DFT results

At the LDA level, a dilute Co solute in Nb3B2 (P4/mbm) shows a dissolution energy of cobalt of 0.70 eV, a cobalt solution energy E$_{sol}$ at saturation of 1.12 eV and a relaxation volume of the Co solute of -6.4 Å3.